Computed values

[RPBE//rev-vdW-DF2] Co(tmeda)(C2H4)Cl adsorbed on Al/Co-terminated CoAl(110), tmeda: tetramethylethylenediamine (remark: the same calculation in rev-vdW-DF2 missed its lab check; a pose with a barely broken bond is lower; some starts fell apart, so it may be short-lived): formation energy referenced to solid Co and gas-phase CH4, NH3, HCl and H2 = 9.33 eV
[CCSD(T) with measured sublimation enthalpies and rev-vdW-DF2's formation energy of the solid] reaction 13/3 AlH3(N(CH3)3)(g) + TiBr4(g) → Al3Ti(s) + 4/3 AlBr3(g) + 13/3 N(CH3)3(g) + 13/2 H2(g): enthalpy of reaction at 298 K = -0.92 eV
[r²SCAN+rVV10] polar orthorhombic Hf0.5Zr0.5O2 with Ti substituting for 6.25% of the cations, film orientation (001), biaxial strain +3%, alloy model: one Hf15Zr15Ti2O64 SQS, domain state: single, tensor axes: 1 = long axis, 3 = P direction from the fluorite reference (remark: not checked against measurements): elastic stiffness constant C11 = 106 GPa, elastic stiffness constant C22 = 338 GPa, elastic stiffness constant C33 = 330 GPa, elastic stiffness constant C23 = 98 GPa, elastic stiffness constant C13 = 24 GPa, elastic stiffness constant C12 = 10 GPa
[r²SCAN on HSE06 geometries] baddeleyite (zirconium oxide), v_O-v_O associate, charge -1, spin 1/2, on the O site with 4 Zr at a mean 2.21 Å and the O site with 4 Zr at a mean 2.21 Å, about Ci symmetry, nucleus: Zr with 7 O at 2.03 to 2.29 Å, 3.93 Å from the atom with the most spin, mean of 2 alike (remark: not checked against measurements): ⁹¹Zr nuclear quadrupole coupling constant (NQCC) = -24.4 MHz
[r²SCAN+rVV10] α-cristobalite SiO2(101) with 4.9 single silanols per nm², reaction O-HfI3* + NH3 → O-HfI2(NH2)* + HI (co-reactant's ligand exchange; following O-H* + HfI4 → O-HfI3* + HI; the grafted Hf is bonded to one O and one OH of the surface), 1.63 nm² cell: ΔE_ZPE of the intrinsic activation barrier (adsorbed state → TS) = -0.29 eV, difference in zero-point energy between the transition state and the separated reactants = -0.16 eV, ZPE shift of the initial-state adsorption energy (before reaction) = 0.13 eV, zero-point vibrational contribution to the energy of reaction, from isolated reactants to isolated products = -0.11 eV
[ωB97M-V//ωB97X-D3(BJ)] gaseous Ti(CH3NCH2)(N(CH3)2)2Cp: spin multiplicity of the ground state = 2
[DFT (r2SCAN)] Al2O3 on Si(001), interface 1, the upper (001) face of Si against Al2O3 (remark: one small model of the interface; the same calculation in HSE06 missed its lab check): valence band offset, E_VBM(Si) − E_VBM(a-Al2O3) = 1.59 eV, CBO, CBM of a-Al2O3 minus CBM of Si = 2.03 eV
[PBEsol ΔSCF on r²SCAN+rVV10 geometries] clean (110)-oriented NiAl surface, O atom (bonded to C) of intact adsorbed CO, at a coverage of 1.08/nm² (remark: its lab check passed, but had no case like this): O 1s core-level binding energy (CLBE, Fermi-level reference, aligned to one measured peak) = 532.44 eV
[ωB97M-V//ωB97X-D3(BJ)] gaseous FeO2⁻, anion of: iron dioxide (remark: a ground state's spin is unsure): ground-state spin multiplicity (2S + 1) = 6
[LC-ωPBE-D3(BJ)/SMD//B3LYP-D4] cleavage of the Si–F bond by water, assisted by HF, in the Si(SiH3)3–F cluster model of halogen-etched silicon in aqueous solution, 3 additional explicit water molecules, 1 M etchant, associative mechanism (remark: this method missed its lab check; the change with temperature is unreliable): log10 of the per-bond transition state theory rate in s⁻¹ at 80 °C in 1 M etchant = 1.5
[r²SCAN-D4//ωB97X-D3(BJ)] SbH2 + F⁻ channel of DEA to gaseous SbH2F (remark: not checked against measurements): thermodynamic energy threshold E_thr at 0 K = 1.00 eV
[transition-state theory on r²SCAN+rVV10] amorphous Ta2O5 film surface with an areal OH density of 4.7/nm², reaction [C2H3O2]* + Ru(tmm)(CO)3 → [C2H3O2]Ru(tmm)(CO)2* + CO (Ru(tmm)(CO)3 = tricarbonyl(trimethylenemethane)ruthenium) at a full inhibitor layer of acetic acid (bound by AcOH + OH* → C2H3O2* + H2O; 3.9 per nm²), 1.27 nm² supercell, gas pressure 10 Pa (remark: not checked against measurements; from a constrained structure, not a true saddle; one patch of a glass that a learned potential made; the slab has a lower form; with estimated vibrations): log10 of the net rate per site in s⁻¹ at 150 °C, ignoring competing reactions = -14.7, log10 of the net rate per site in s⁻¹ at 250 °C, ignoring competing reactions = -12.0, log10 of the net rate per site in s⁻¹ at 350 °C, ignoring competing reactions = -10.1
[DFT (r2SCAN)] Ga dangling bond (backed by three N) with added F near the interface of SiO2 on the polar faces of GaN, distance from interface 1 0.7 Å, within GaN, (0001) Ga-face in contact with SiO2 (remark: one site in one model; the site was built around H, so may be tight; a lower structure may be missing; an unsure charge correction; not checked against measurements): binding energy (positive if bound) relative to interstitial F 4.9 Å into the GaN (Fermi level at the VBM of GaN) = 1.96 eV
[r²SCAN+rVV10] amorphous HfO2 film surface with an areal OH density of 6.7/nm², reaction HfCp2Cl2 → Hf(C5H5)2Cl* + Cl* (HfCp2Cl2 = dichlorobis(cyclopentadienyl)hafnium), 1.19 nm² supercell (remark: one patch of a glass that a learned potential made): newly formed Hf-O bond length in the product = 2.09 angstrom, newly formed Cl-Hf bond length in the product = 2.62 angstrom
[PBE0-D3(BJ)//ωB97X-D3(BJ)] the gas-phase dissociative electron attachment e⁻ + GaMe2Br → GaMe2 + Br⁻ (remark: not checked against measurements): thermodynamic energy threshold E_thr at 0 K = 0.84 eV
[RPBE//r²SCAN+rVV10] F-terminated bixbyite In2O3(111) (3.4 F nm⁻²), reaction InH2* + F* + H2(g) → InH3* + HF(g) at a top In atom (originally bonded to 3 O and 3 F), 1.78 nm² surface cell (remark: not checked against measurements; a state may be metastable): reaction energy of the ligand's uptake = 1.26 eV